ordered Mn₃Si₁.₅Ge₀.₅ [R3m], at 3 GPa / r2SCAN / N(E) within ~0.2 eV of E_F: 0.575 states/eV per atom / spin polarisation near the Fermi level: 10.29 % / maximum atom-resolved spin moment: 1.871 Bohr magnetons
Ir₄Ni₃Ga [I4/mmm] / r2SCAN / N(E) within ~0.2 eV of E_F: 1.080 states/eV per atom
Sr₂AgAuBi₂ [P-4m2] / r2SCAN+D3(BJ) / atomic volume: 29.8 Å³/atom
NbRuGe [P-6m2] / WC / lowest zone-center optical phonon frequency (negative if imaginary): 117.8 cm⁻¹
C₇H₆N₂O₈ [C2] / MS-B86bl (remark: doubtful: it includes the strain energy of another functional's geometry) / formation energy from the elements: -0.35 eV atom⁻¹
C₁₂H₁₆CdN₂S₈ [C2/m], -0.8% biaxial strain in the (010) plane / r2SCAN+rVV10 / theoretical VBM–CBM gap: 1.58 eV
Rb₂HCl [P4/mmm] / HSE06 / theoretical VBM–CBM gap: 4.28 eV
Fe₅Ge₇ [I4mm] / r2SCAN (remark: doubtful) / N(E) within ~0.4 eV of E_F: 0.477 states/eV per atom / spin polarisation near the Fermi level: -48.50 % / maximum atom-resolved spin moment: 2.195 Bohr magnetons